DFT results

Na2GeBr3Cl (Amm2, orthorhombic)
functional: revTPSS
remark: doubtful: the cell and its end members may not have kept one structure
ΔH_mix relative to Na2GeBr4 (Cmmm) and Na2GeCl4 (Cmmm): 5.649 meV per atom

Na2GeBr2Cl2 (Cmmm, orthorhombic)
functional: DFT-HSE06
remark: doubtful: the cell and its end members may not have kept one structure
ΔH_mix relative to Na2GeBr4 (Cmmm) and Na2GeCl4 (Cmmm): -8.634 meV per atom